* a Si vacancy near the interface of Al2O3 on Si(001), 0.4 Å into the Si from interface 2, the lower (001) face of Si against Al2O3, at a site bonded to 2 O + 2 Si: HISS (remark: one site in one model; includes a wider rearrangement of the stack; the carrier is trapped on other atoms nearby; its rebonding leaves an atom further out short of a bond; not converged with the cell's size; the same calculation in HSE06 missed its lab check) ε(+1/0) − E_VBM, Si 0.02 eV
* near-interface N vacancy complexed with 2 H atoms at Si3N4/Si(001), 2.1 Å into the amorphous Si3N4 from interface 1: HISS (remark: one site in one model; includes a wider rearrangement of the stack; the defect moves or rebonds away from this site; the same calculation in HSE06 missed its lab check) ε(+3/-1) − E_VBM, Si 0.30 eV
* a Si vacancy near the interface of Si4O5N2 on Si(001), 2.1 Å into the Si from interface 1, at a site bonded to 4 Si: TASK (remark: one site in one model; a nearby site is lower; a lower state of another sort isn't counted; a broken-symmetry spin state; the same calculation in HSE06 missed its lab check) ε(+1/0) − E_VBM, Si 0.14 eV, ε(0/-1) − E_VBM, Si 0.60 eV
* interstitial Si near the interface of HfO2/SiO2 on Si(001), 2.6 Å into the amorphous SiO2 from interface 1, the upper (001) face of Si against SiO2, bonded to 2 O at charge +2, bonded to 1 O + 2 Si at charge -2: HSE06 (remark: one site in one model; one charge is only metastable; its depth differs with its charge; this method missed its lab check) ε(+2/+1) − E_VBM, Si -0.47 eV, depth of the (+2/+1) transition level below the Si conduction band edge 1.59 eV, +2/+1 CTL referenced to the VBM of amorphous SiO2 3.30 eV, conduction band minimum of amorphous SiO2 minus the (+2/+1) charge transition level 4.17 eV, +2/+1 CTL referenced to the VBM of amorphous HfO2 2.73 eV, conduction band minimum of amorphous HfO2 minus the (+2/+1) charge transition level 2.82 eV
* vacant Si site near the SiO2/Si(001) interface (structural model 3), 2.1 Å into the Si from interface 1, at a site bonded to 4 Si: r2SCAN (remark: one site in one model; the defect moves or rebonds away from this site; includes a wider rearrangement of the stack; its rebonding leaves an atom further out short of a bond; the same calculation in HSE06 missed its lab check) ε(+1/0) − E_VBM, Si 0.17 eV, ε(0/-1) − E_VBM, Si 0.44 eV
* O vacancy near the interface of Hf0.5Zr0.5O2 on SiO2 on Si(001), 4.6 Å into the amorphous Hf0.5Zr0.5O2 from interface 2, the first interface of SiO2 with Hf0.5Zr0.5O2, at a site bonded to 2 Hf + 1 Zr: HSE06 (remark: one site in one model; one charge is only metastable; the glass itself may hold the carrier; not converged with the cell's size; a lower structure may be missing; this method missed its lab check) ε(+2/+1) − E_VBM, Si 1.32 eV, depth of the (+2/+1) transition level below the Si conduction band edge -0.19 eV, +2/+1 CTL referenced to the VBM of amorphous SiO2 4.79 eV, conduction band minimum of amorphous SiO2 minus the (+2/+1) charge transition level 2.68 eV, +2/+1 CTL referenced to the VBM of amorphous Hf0.5Zr0.5O2 4.49 eV, conduction band minimum of amorphous Hf0.5Zr0.5O2 minus the (+2/+1) charge transition level 0.82 eV
* an O vacancy near the interface of ZrO2/SiO2 on Si(001), 0.8 Å into the amorphous SiO2 from interface 3, the second interface of SiO2 with ZrO2, at a site bonded to 1 Si + 2 Zr: r2SCAN (remark: one site in one model; a nearby site is lower; a lower state of another sort isn't counted; not converged with the cell's size; the same calculation in HSE06 missed its lab check) ε(+2/0) − E_VBM, Si 0.05 eV
* oxygen vacancy with added hydrogen near the interface between HfO2 and (001) silicon, 6.5 Å into the amorphous HfO2 from interface 1, the upper (001) face of Si against HfO2: HISS (remark: one site in one model; a metastable level in HSE06; the passivant doesn't stay bonded at the defect; an unsure charge correction; its depth differs with its charge; the same calculation in HSE06 missed its lab check) ε(+3/+2) − E_VBM, Si 0.97 eV
* a Si vacancy with added H near the interface of Si2N2O on Si(001), 3.5 Å into the Si from interface 1: HSE06 (remark: one site in one model; a broken-symmetry spin state; this method missed its lab check) ε(+1/0) − E_VBM, Si 0.07 eV, ε(0/-1) − E_VBM, Si 0.76 eV